Calculated properties

Within HSE, palmierite-type Ba₃Nb₂O₈ is found to have a computed least direct gap of 6.22 eV.